Lu6ThZr20C26 (space group Fm-3m); DFT (r2SCAN); density: 7.74 g/cm³; energy above competing phases: 60 meV/atom; cohesive energy: 7.30 eV/atom; states at Fermi level: 0.27 per eV per atom
Cs2CuNbOTe3 (space group P21/c); DFT (r2SCAN); density: 4.61 g/cm³; energy above competing phases: 39 meV/atom; cohesive energy: 3.86 eV/atom
Ta5Se2 (space group I4/mmm); r²SCAN+rVV10; density: 13.42 g/cm³; energy above competing phases: 0 meV/atom; cohesive energy: 7.19 eV/atom; states at Fermi level: 0.59 per eV per atom
Nb8NiBeSi2 (space group P422); DFT (r2SCAN); density: 7.60 g/cm³; energy above competing phases: 19 meV/atom; cohesive energy: 6.21 eV/atom; states at Fermi level: 0.76 per eV per atom
WMoO6 (space group Pnma); r²SCAN+U; density: 5.53 g/cm³; energy above competing phases: 33 meV/atom
NaGeSi2BO8 (space group P-1); r²SCAN+rVV10; density: 3.23 g/cm³; energy above competing phases: 33 meV/atom; cohesive energy: 5.98 eV/atom
Mg4NbRh4Ga (space group Cmmm); DFT (r2SCAN); density: 6.96 g/cm³; energy above competing phases: 22 meV/atom; cohesive energy: 4.35 eV/atom; states at Fermi level: 0.33 per eV per atom
Ba9Fe3N10 (space group P63/m); DFT (r2SCAN); density: 5.52 g/cm³; cohesive energy: 4.36 eV/atom
Mg10Hg2B18O39 (space group P3m1); DFT (r2SCAN); density: 3.78 g/cm³; energy above competing phases: 23 meV/atom; cohesive energy: 6.10 eV/atom
Ba2AgInTe4 (space group I-42m); r²SCAN+rVV10; density: 6.36 g/cm³; energy above competing phases: 46 meV/atom; cohesive energy: 3.73 eV/atom
MgBe2Al2N4 (space group P-3m1); DFT (r2SCAN); density: 3.18 g/cm³; energy above competing phases: 87 meV/atom; cohesive energy: 5.27 eV/atom
trisodium antimonate (space group P2/c); r²SCAN+rVV10; density: 4.42 g/cm³; energy above competing phases: -104 meV/atom; cohesive energy: 4.07 eV/atom
Li2CuI3 (space group Cmc21); DFT (r2SCAN); density: 4.10 g/cm³; energy above competing phases: 18 meV/atom; cohesive energy: 2.78 eV/atom
Zr2MnFeSi2 (space group Pmc21); DFT (r2SCAN); density: 6.15 g/cm³; energy above competing phases: 12 meV/atom; cohesive energy: 5.49 eV/atom; states at Fermi level: 0.50 per eV per atom
BiCu2SbS4 (space group Pmn21); r²SCAN+D4; density: 5.78 g/cm³
ZrRe24Ga4 (space group I-43m); DFT (r2SCAN); density: 18.24 g/cm³; energy above competing phases: 46 meV/atom; cohesive energy: 6.87 eV/atom; states at Fermi level: 0.57 per eV per atom
TaVC2 (space group R-3m); DFT-PBEsol; density: 10.74 g/cm³; energy above competing phases: 67 meV/atom; states at Fermi level: 0.39 per eV per atom
Mg9Zn3As4Te6 (space group P3m1); r²SCAN+rVV10; density: 4.88 g/cm³; energy above competing phases: 18 meV/atom; cohesive energy: 2.99 eV/atom
Hf8HgZn2C6Bi (space group P21/m); DFT (r2SCAN); density: 12.15 g/cm³; energy above competing phases: 27 meV/atom; cohesive energy: 6.49 eV/atom; states at Fermi level: 0.22 per eV per atom
Zr3In (space group Pm-3m); DFT (r2SCAN); density: 7.25 g/cm³; energy above competing phases: -43 meV/atom; cohesive energy: 5.17 eV/atom; states at Fermi level: 0.70 per eV per atom
Fe7Co4Ga (space group P-1); DFT (r2SCAN); density: 8.27 g/cm³; energy above competing phases: 53 meV/atom; cohesive energy: 4.67 eV/atom; states at Fermi level: 0.42 per eV per atom
Sr3Cu2Ge3 (space group Cmcm); DFT (r2SCAN); density: 5.13 g/cm³; energy above competing phases: 38 meV/atom; cohesive energy: 3.60 eV/atom; states at Fermi level: 0.55 per eV per atom
Pb3Gd2Zr3O12 (space group Im-3m); DFT (r2SCAN); density: 7.90 g/cm³; cohesive energy: 6.18 eV/atom
Cs2Rb2PdTe2Cl2 (space group Cmcm); r²SCAN+rVV10; density: 4.70 g/cm³; energy above competing phases: 4 meV/atom; cohesive energy: 3.26 eV/atom
SrGa2SeS3 (space group Fddd); DFT (r2SCAN); density: 3.90 g/cm³; energy above competing phases: 0 meV/atom; cohesive energy: 4.02 eV/atom
PmCd2F7 (space group P-1); r²SCAN+rVV10; density: 6.56 g/cm³; energy above competing phases: 13 meV/atom
NaCa7Cu6O12Cl4 (space group Amm2); r²SCAN+rVV10; density: 4.23 g/cm³; energy above competing phases: 28 meV/atom; cohesive energy: 4.80 eV/atom; states at Fermi level: 0.11 per eV per atom
diantimony tritelluride (space group Pnma); r²SCAN+rVV10; density: 6.18 g/cm³; cohesive energy: 2.72 eV/atom; vs lab value: Sb2Te3 (R-3m): cohesive energy = 2.53 eV per atom (heats of formation); Sb2Te3 (rhombohedral, R-3m): density = 6.5 g/cm³
NaSnN (space group R3m); r²SCAN+rVV10; density: 4.98 g/cm³; energy above competing phases: 13 meV/atom; cohesive energy: 3.35 eV/atom
Ba3Sr(O2)4 (space group P2/c); r²SCAN+rVV10; density: 5.45 g/cm³; energy above competing phases: 4 meV/atom; cohesive energy: 4.78 eV/atom
NaReO3 (space group P21/m); DFT (r2SCAN); density: 7.78 g/cm³; energy above competing phases: 33 meV/atom; cohesive energy: 5.27 eV/atom; states at Fermi level: 0.20 per eV per atom
Pt2BiSb (space group P-6m2); r²SCAN+rVV10; density: 13.79 g/cm³; energy above competing phases: 26 meV/atom; cohesive energy: 4.73 eV/atom; states at Fermi level: 0.46 per eV per atom